When Ti8CuC4 (C2/m) is calculated with r2SCAN meta-GGA, the spectral reflectance R(λ) at 450 nm is 41 %, the spectral reflectance R(λ) at 550 nm is 41 %, the spectral reflectance R(λ) at 633 nm is 47 % and the spectral reflectance R(λ) at 650 nm is 48 %.

When YBO2Te (Cmc21) is calculated with r2SCAN meta-GGA, the stiffness matrix element C44 is 36.4 GPa, the stiffness matrix element C55 is 15.3 GPa and the stiffness matrix element C66 is 1.6 GPa.

We ran r²SCAN shifted to the HSE06 gap on MgPa2S5 (Pbam) and found that its calculated blueshift of the absorption onset from the bandgap is 0.00 eV, its direct absorption onset at α = 10 μm⁻¹ is 0.87 eV, its 589 nm absorption coefficient due to k-conserving transitions is 12 per μm and its ideal solar conversion efficiency of a 0.5 micron thick PV cell without phonon-assisted absorption is 21.9 %.

When Na3YBr6 (P21/c) is calculated with r²SCAN+rVV10, the K0 is 21 GPa.

We ran r²SCAN+U+rVV10 on RbCdVCl6 (C2) and found that its first-neighbor distance r(V–Cl) is 2.39 Å, its first-neighbor distance r(Cd–Cl) is 2.61 Å and its first-neighbor distance r(Rb–Cl) is 3.23 Å.

When Ti5MoBi2 (I4/mmm) is calculated with r2SCAN meta-GGA, the K0 is 125 GPa.

When Ca(OH)I (C2/m) is calculated with r²SCAN+rVV10, the main component Vzz of the EFG tensor at Ca is 4.02 ×10²¹ V/m², the EFG asymmetry parameter η at the Ca site is 0.69, the magnitude of the Ca quadrupole coupling constant is 3.96 MHz, the highest Ca NQR frequency is 0.806 MHz, the main component Vzz of the EFG tensor at O is 12.3 ×10²¹ V/m² and the EFG asymmetry parameter η at the O site is 0.01.

When Y2RhAuC (P4/mmm) is calculated with r2SCAN meta-GGA, the imaginary dielectric function ε2 (interband only) at 0.5 eV is 49, the imaginary dielectric function ε2 (interband only) at 0.75 eV is 19, the imaginary dielectric function ε2 (interband only) at 1 eV is 16, the imaginary dielectric function ε2 (interband only) at 1.25 eV is 16, the imaginary dielectric function ε2 (interband only) at 1.5 eV is 16 and the imaginary dielectric function ε2 (interband only) at 2 eV is 14.